First-principles data

Within DFT (PBEsol), TiGe₃C₄ (P3m1) is found to have a calculated band gap of 0.78 eV.